{"formula": "Hg8S3Te6Zn", "sg": "#157", "xc": "PBE", "mixing energy relative to Hg3STe2 and Zn3STe2 in the P3m1 structure [meV/atom]": 7.213}